Calculations on a neutral Ag vacancy defect (Vac_{Ag}) in AgAsBa (P6_3/mmc) (at the Ag-rich extreme) with r²SCAN+rVV10 yield an E_form of 0.19 eV. Calculations on a neutral Ni vacancy defect (Vac_{Ni}) in B6Mg3Ni20 (Fm-3m) (Wyckoff site 32f, x = 0.39, y = 0.39, z = 0.39, Ni-rich chemical potential) with DFT (r2SCAN) yield an E_form of 1.43 eV. With DFT (r2SCAN), we obtain for a neutral Se vacancy defect (Vac_{Se}) in stannite copper manganese tin selenide (at the Se-rich extreme) an E_form of 2.07 eV. Calculations on a neutral O vacancy in ZnFeSn2O6 (P1) (site 1a at 0.55 0.4 0.36, O-rich) with r²SCAN+U yield an E_form of 4.10 eV. Calculations on a neutral In vacancy defect (Vac_{In}) in In3MgSr (I-4m2) (in the indium-rich limit, 4e position at fractional coordinates 0, 0, 0.39) with DFT (r2SCAN) yield an E_form of 1.04 eV. With r²SCAN+rVV10, we obtain for a neutral Mo vacancy defect (Vac_{Mo}) in molybdenum(IV) telluride (P2_1/m) (in the molybdenum-rich limit, 2e position at fractional coordinates 0.18, 0.25, 0.49) an E_form of 2.57 eV. Calculations on a neutral Ag vacancy defect (Vac_{Ag}) in AgInSeTe (I2_12_12_1) (at the Ag-rich extreme) with r²SCAN+rVV10 yield an E_form of 0.52 eV. With DFT (r2SCAN), we obtain for a neutral Ca vacancy defect (Vac_{Ca}) in dicalcium hexaborate (P2_1/c) (in the calcium-rich limit, 4e position at fractional coordinates 0.03, 0.01, 0.28) an E_form of 10.88 eV. Calculations on a neutral Ru vacancy in Ca4Ru2O9 (P21/c) (site 4e at 0.17 0.5 0.17, Ru-rich) with DFT (r2SCAN) yield an E_form of 7.66 eV. With DFT (r2SCAN), we obtain for a neutral Nb vacancy defect (Vac_{Nb}) in CaNb4O11 (P6_322) (6g (0.64, 0, 0), niobium-rich growth) an E_form of 13.85 eV. With r²SCAN+rVV10, we obtain for a neutral In vacancy defect (Vac_{In}) in InSiTe3 (P-31m) (at the In-rich extreme) an E_form of 3.08 eV. With DFT (r2SCAN), we obtain for a neutral Zr vacancy defect (Vac_{Zr}) in A15 AuZr3 (at the Zr-rich extreme) an E_form of 2.26 eV. With DFT (r2SCAN), we obtain for a neutral O vacancy defect (Vac_{O}) in H-type lanthanum pyrosilicate (Wyckoff position 2i (0.3, 0.9, 0.98), O-rich limit) an E_form of 5.73 eV. With DFT (r2SCAN), we obtain for a neutral Pd vacancy defect (Vac_{Pd}) in ErPdSn (P-62m) (1a site (0, 0, 0), Pd-rich conditions) an E_form of 2.06 eV. With DFT (r2SCAN), we obtain for a neutral Sc vacancy defect (Vac_{Sc}) in B2 ScZn (at the Sc-rich extreme) an E_form of 2.41 eV. Calculations on a neutral Ba vacancy defect (Vac_{Ba}) in Ba5O9Pt2 (P321) (Wyckoff position 2d (1/3, 2/3, 0.25), Ba-rich conditions) with DFT (r2SCAN) yield an E_form of 5.93 eV.